With r²SCAN, we obtain for BaAuAl2Sn (I4mm) a closest Au–Al contact distance of 2.58 Å, a closest Al–Sn contact distance of 2.88 Å and a closest Ba–Sn contact distance of 3.47 Å.
Calculations on SrVSi2O6 (C2/c) with r2SCAN+U yield a closest Si–O contact distance of 1.59 Å, a closest V–O contact distance of 2.15 Å and a closest Sr–O contact distance of 2.50 Å.
With r2SCAN+U+rVV10, we obtain for Fr2WOCl5 (I4mm) a closest W–O contact distance of 1.70 Å, a closest W–Cl contact distance of 2.41 Å and a closest Fr–Cl contact distance of 3.60 Å.
With r2SCAN+rVV10, we obtain for NaAg4Br6 (Amm2) a closest Ag–Br contact distance of 2.69 Å and a closest Na–Br contact distance of 2.79 Å.
With r²SCAN, we obtain for Sr2MgAu3Al4 (P-4m2) a closest Au–Al contact distance of 2.56 Å, a closest Mg–Al contact distance of 2.73 Å and a closest Sr–Al contact distance of 3.38 Å.
Calculations on Li4V2(HPO4)3(PO4) (P1) with r2SCAN+U yield a closest H–O contact distance of 0.97 Å, a closest P–O contact distance of 1.51 Å, a closest Li–O contact distance of 1.91 Å and a closest V–O contact distance of 2.02 Å.
With r²SCAN, we obtain for HgGaPaO5 (C2/c) a closest Ga–O contact distance of 1.82 Å, a closest Hg–O contact distance of 2.08 Å and a closest Pa–O contact distance of 2.09 Å.
With r2SCAN+rVV10, we obtain for KSn3Br7 (C2/m) a closest Sn–Br contact distance of 2.94 Å and a closest K–Br contact distance of 3.27 Å.